DFT results

harmonic transition-state theory on r²SCAN+rVV10//rev-vdW-DF2 predicts that the reaction Ir(CH2CHCHCH2)(Cp)* → Ir(CH2CHCHCH2)* + (Cp)* on Ir(211) precovered with 1.6 (Cp) per nm² (1.82 nm² cell) (remark: the same calculation in rev-vdW-DF2 missed its lab check on clean surfaces' barriers; the barrier may be too high, as the path starts above the reactants' lowest state; DFT didn't follow the whole path; may be too fast, as any rise to the separated fragments isn't counted) has a log10(kf/s⁻¹) at 200 °C of -3.5, a log10(kf/s⁻¹) at 300 °C of -0.8, a log10(kf/s⁻¹) at 400 °C of 1.1 and a log10(reaction probability per collision from the gas) at 300 °C, site blocking by the layer ignored of 0.0.